Q: What does r²SCAN give for Hf3TiCN3 (P3m1)?
A: The resistivity from phonons at 300 K (in the basal plane) is 42.00 μΩ cm, the resistivity from phonons at 300 K (along c) is 18.75 μΩ cm, the electron-phonon coupling constant λ is 0.555 and the electrons' mean free path at 300 K is 5.423 nm.

Q: What does GGA-PBEsol give for TiRuAl (P-62m) (remark: doubtful)?
A: The resistivity from phonons at 300 K (in the basal plane) is 231.8 μΩ cm, the resistivity from phonons at 300 K (along c) is 118.4 μΩ cm, the electron-phonon coupling constant λ is 1.396 and the electrons' mean free path at 300 K is 1.040 nm.

Q: What does r²SCAN give for La2Co2I (P-6m2) (remark: doubtful)?
A: The resistivity from phonons at 300 K (in the basal plane) is 116.2 μΩ cm, the resistivity from phonons at 300 K (along c) is 4906 μΩ cm, the electron-phonon coupling constant λ is 0.603 and the electrons' mean free path at 300 K is 2.058 nm.

Task: estimate the r²SCAN result for Ta4ZnC2S (P-6m2).
Answer: resistivity from phonons at 300 K (in the basal plane) 45.13 μΩ cm, resistivity from phonons at 300 K (along c) 61.81 μΩ cm, electron-phonon coupling constant λ 0.900 and electrons' mean free path at 300 K 2.888 nm